Simulation summary

When the polar Pca2₁ phase of ZrO2 with 6.25 cat.% Ga and compensating vacancies on 1.56% of O sites (on a (001) polar-phase template at -2% epitaxial strain, in its own energetically favored orientation, one Zr30Ga2O63 quasirandom configuration) is calculated with HSE06 on r2SCAN+rVV10 geometries (remark: not checked against measurements), the ΔE vs. polar Pca21 film is -18.7 meV per formula unit.
We ran DFT (PBEsol) on monoclinic (P21/c) ZrO2 with N on 3.12% of the anion sites and compensating vacancies on 1.56% of the O sites (clamped to the polar phase's (001) plane at -2% biaxial strain, in its own lowest orientation, Zr32O61N2 cell) (remark: not checked against measurements) and found that its ΔE vs. polar Pca21 film is -43.2 meV per formula unit.
We ran r2SCAN+rVV10 on the nonpolar orthorhombic Pbcn polymorph of HfO2 at an Nd cation fraction of 6.25% and a compensating O-vacancy site fraction of 1.56% (on a (111) polar-phase template at +2% epitaxial strain, in its own energetically favored orientation, one Hf30Nd2O63 quasirandom configuration) (remark: not checked against measurements) and found that its ΔE vs. polar Pca21 film is 52.5 meV per formula unit.
We ran r2SCAN meta-GGA on La:HfO2 in the antipolar Pbca phase, 6.25 cation% La, with compensating V_O on 1.56% of O sites (on a (111) polar-phase template at -1% epitaxial strain, in its own energetically favored orientation, one Hf30La2O63 quasirandom configuration) (remark: not checked against measurements) and found that its ΔE vs. polar Pca21 film is -6.7 meV per formula unit.
We ran r2SCAN meta-GGA on ZrO2 in the tetragonal P42/nmc structure with Er replacing 6.25% of the cations, charge-balanced by vacancies on 1.56% of the O sites (on a (111) polar-phase template at 0% epitaxial strain, in its own energetically favored orientation, one Zr30Er2O63 quasirandom configuration) (remark: the same calculation in r2SCAN+rVV10 missed its lab check) and found that its ΔE vs. polar Pca21 film is 6.1 meV per formula unit.
When the polar Pca2₁ phase of HfO2 with 6.25 cat.% Sr and compensating vacancies on 3.12% of O sites (on a (001) polar-phase template at +2% epitaxial strain, in its own energetically favored orientation, one Hf30Sr2O62 quasirandom configuration) is calculated with DFT (PBEsol) (remark: not checked against measurements), the ΔE vs. polar Pca21 film is -17.9 meV per formula unit.
When Sc-doped monoclinic HfO2 (P21/c) with Sc on 6.25% of cation sites and charge-compensating vacancies on 1.56% of O sites (on a (111) polar-phase template at -2% epitaxial strain, in its own energetically favored orientation, one Hf30Sc2O63 quasirandom configuration) is calculated with r2SCAN+rVV10 (remark: not checked against measurements; the monoclinic phase is strongly distorted), the ΔE vs. polar Pca21 film is 8.1 meV per formula unit.